We ran LDA on Sn2Ge5Te7 in C2/m and found that its formation energy is -0.1 eV per atom.
When CsKMgS2 in P-4m2 is calculated with PBEsol (remark: without LO-TO splitting), the highest zone-center phonon frequency is 272 cm⁻¹.
When GaAlN2 in P3m1 (P3m1 order with 33% unlike pairs) is calculated with revPBE, the formation energy is -0.7 eV per atom.
We ran PBEsol on WTcO6 in P4/mmm and found that its formation energy is -1.8 eV per atom.
We ran PBEsol on AsTe3 in R3m and found that its volume is 27 Å³ per atom.
When YInN2 in R-3m is calculated with LDA, the bulk modulus is 185 GPa.
We ran r2SCAN on NaC12 in P6/mmm and found that its density of states within about 0.4 eV of the Fermi level is 0.127 states/eV per atom.
We ran PET-MAD-S 1.6 (machine-learned potential) on ScInN2 in C2/m (remark: without LO-TO splitting) and found that its highest zone-center phonon frequency is 612 cm⁻¹.
We ran r2SCAN+D3(BJ) on W4S5Se3 in Pm and found that its calculated band gap is 1.1 eV.
When Al7P6As in Cm is calculated with PET-MAD-S 1.6 (machine-learned potential), the formation energy is -0.7 eV per atom.
When Ni3Al7 in Im-3m is calculated with PBE (remark: doubtful), the density of states within about 0.4 eV of the Fermi level is 0.247 states/eV per atom.
We ran PBE on Ba3Ni4Pb4 in I-43m and found that its formation energy is -0.2 eV per atom.
When an isolated sheet of GaSbSTe2 is calculated with r2SCAN (remark: doubtful), the electron affinity is 5.3 eV.
We ran PBEsol+D3(BJ)-ATM on AlCu in P-6m2 (+2.4% biaxial strain in the (0001) plane, other dimensions held) and found that its density of states within about 0.2 eV of the Fermi level is 0.253 states/eV per atom, its energy relative to the unstrained cell is 12.57 meV/atom and its mean in-plane stress, positive in tension is 6.199 GPa.
In experiments on Al2O3 (α, R-3c), the band gap is 8.8 eV (300 K). We ran HSE06@PBE on alumina (Al2O3) in R-3 and found that its calculated band gap is 7.7 eV.
We ran GFN1-xTB (tight binding) on W2SSe3 in P-6m2 (-1% uniaxial strain along [11-20]) and found that its energy relative to the unstrained cell is 1.093 meV/atom and its uniaxial stress, positive in tension is -1.931 GPa.